DFT results

Compound & Symmetry & Theory & Isochoric specific heat capacity (298 K) [J/(g K)] \\
\hline
SrBi3CuS6 & Pmc21 & DFT-r2SCAN & 0.267 \\
ordered W$_{0.5}$Mo$_{0.5}$F$_3$ & R$\bar{3}$ & r2SCAN+U & 0.424 \\
rutile magnesium fluoride & P4$_2$/mnm & DFT-r2SCAN & 0.965 \\
BiSbTe$_3$ & R3m & r2SCAN+rVV10 & 0.172 \\
MoO$_7$TeZn$_2$ & P2$_1$ & DFT-r2SCAN & 0.452 \\
Cs2LiMnO4 & Cmc21 & r2SCAN+U & 0.408 \\
Bi$_2$CaO$_6$Pd & R3 & DFT-r2SCAN & 0.310 \\
Cd(CH$_4$N$_2$S)$_2$(SCN)$_2$ (bis(thiourea) cadmium thiocyanate) & P$\bar{1}$ & r2SCAN+rVV10 & 0.805 \\
CrGaMgS$_4$ & Imma & DFT-r2SCAN & 0.563 \\
Na$_3$SbO$_4$ (sodium orthoantimonate) & P2/c & DFT-r2SCAN & 0.626 \\
CoGe(BO3)2 & R-3 & r2SCAN+U & 0.600 \\
(C$_6$H$_8$N$_4$)I$_2$ & C2/m & r2SCAN+rVV10 & 0.514 \\
BiSeI (bismuth selenoiodide) & Pnma & r2SCAN+rVV10 & 0.176 \\
PdIrF6 & R-3 & DFT-r2SCAN & 0.403 \\
AgSeSrTe$_2$Y & Cmcm & r2SCAN+rVV10 & 0.236 \\
Ba$_3$O$_7$Ti$_2$ & Fmm2 & DFT-r2SCAN & 0.398 \\